First-principles data

HISS gives a vanadium-on-Hf substitution in monoclinic HfO$_2$ (P2$_1$/c) (total spin moment of 2 μB in the -1 charge state and 3 μB in the -2 charge state) an offset ΔQ of the potential energy curve minima for charge states -1 and -2 of 2.06 amu^½ Å and a maximum ionic displacement between the -1 and -2 charge states of 0.21 Å.